{"compound": "a single In adatom on Zr(0001)", "method": "transition-state theory on r2SCAN+rVV10 with PBEsol's prefactor", "remark": "this method missed its lab check on barriers; the slab's magnetism may be an artefact", "single-path hopping rate in the most favorable direction at 25 °C [s⁻¹]": 2.4e+10, "single-path hopping rate in the most favorable direction at 100 °C [s⁻¹]": 5.6e+10}
{"compound": "Ta₅N₆", "space_group": "P6₃/mcm", "system": "Znᵢ", "method": "optB86b-vdW on r2SCAN geometries", "remark": "not checked against measurements", "E_sol(Zn) vs. bulk Zn [eV]": 2.37}
{"compound": "a Si dangling bond (backed by two N and one O) with added SH near the interface of Si2N2O on Si(001)", "system": "3.4 Å into the amorphous Si2N2O from interface 2", "method": "HSE06", "remark": "one site in one model; its depth differs with its charge", "net magnetic moment (spin only) in charge state 0 [μB]": 0.00}
{"compound": "hydroxylated α-cristobalite SiO₂(101) (single silanols, 4.9 OH/nm²)", "system": "band of the O-H stretch of weakly hydrogen-bonded OH bonded to Si (one mode per cell) at the reacting site before the step O-HfCl3* + H2 → O-HfHCl2* + HCl (earlier: HfCl4 binds at O-H and loses Cl as HCl), slab model with a cell area of 1.6 nm²", "method": "rev-vdW-DF2", "average length of the stretching bonds [Å]": 0.974}
{"compound": "the reaction cyclo[C(CH3)(O)CHCHCHCH]* → (MeCp)* + O* on Pt(111)", "method": "optB88-vdW//rev-vdW-DF2", "remark": "not checked against measurements", "reaction energy at infinite separation of the adsorbed species [eV]": -0.13}
{"compound": "amorphous In-Ga-Zn oxide (In:Ga:Zn = 1:4:1)", "system": "O atom (neighbours Ga at 1.84 Å (which has 4 O), Ga at 1.88 Å (5 O), Ga at 1.93 Å (5 O)), defect-free, quenched sample 8, 1 eV broadening, energy scale calibrated to ZnO's measured peak", "method": "r2SCAN with a full core hole", "remark": "not checked against measurements; a learned potential made the glass", "O K-edge absorption intensity at the top of peak 1 of 2 (as a cross section) [Mb]": 1.20, "O K-edge XAS peak cross-section (peak 2 of 2) [Mb]": 0.80}
{"compound": "extra W atom in organosilicate glass (SiCOH) with one methyl group to each Si", "system": "q = +1, ensemble mean over amorphous models, lowest-energy site in each", "method": "r2SCAN", "remark": "the glass is a bond-switching model", "Bader charge of W [e]": 1.75, "net magnetic moment (spin) [μB]": 1}
{"compound": "a free-standing (110) film of 8 cation layers cut from monoclinic (P21/c) Hf0.5Zr0.5O2", "system": "Hf and Zr in alternate planes, with 3 × (O added as a peroxide) on each face per 38 Å² cell", "method": "r2SCAN+rVV10", "remark": "not checked against measurements", "average cation Bader charge in cation layer 7 (counted from the surface with the higher vacuum level) [e]": 2.65, "average cation Bader charge in cation layer 8 (counted from the surface with the higher vacuum level) [e]": 2.61}
{"compound": "glassy Ga₂O₃", "system": "O atom (bonded to 3 Ga at 1.85 to 1.95 Å) (the 4th highest in coupling of 4 such), non-defective cell, melt-quench realization 7", "method": "HSE06 on r2SCAN geometries", "remark": "such values missed their lab check; a learned potential made the glass", "nuclear quadrupole coupling constant C_Q of ¹⁷O [MHz]": 5.45}
{"compound": "bare Ag(111)", "system": "ordered monolayer of the alkyne C10H18 (R-C≡CH → RCC* + ½ H2, R = octyl), 5.56 molecules per nm², 2 per cell", "method": "optB88-vdW on rev-vdW-DF2 geometries", "remark": "this kind of calculation missed its lab check; such changes were mostly too negative; noisy by about 0.05 eV", "work function change upon coating [eV]": -1.71}
{"compound": "amorphous ternary oxide containing indium and zinc in a mole ratio of 5 to 1", "system": "O atom (neighbours Zn at 2.05 Å (which has 4 O), In at 2.09 Å (6 O), In at 2.09 Å (6 O), In at 2.19 Å (6 O)), quenched structure 2, no defects, broadening of 1 eV, energy axis shifted so the ZnO peak matches experiment", "method": "LAK with a full core hole on r2SCAN geometries", "remark": "not checked against measurements; a learned potential made the glass", "O K-edge absorption intensity at the top of peak 1 of 3 (as a cross section) [Mb]": 0.94, "O K-edge XAS peak cross-section (peak 2 of 3) [Mb]": 0.60, "oxygen K-edge X-ray absorption cross section at peak 3 of 3 [Mb]": 0.59}
{"compound": "gas-phase dissociative electron attachment e⁻ + Sc(NMe2)2(OH) → Sc(NMe2)2 + OH⁻", "method": "PBE0-D3(BJ)//ωB97X-D3(BJ)", "remark": "not checked against measurements", "thermodynamic threshold energy at 0 K [eV]": 3.78}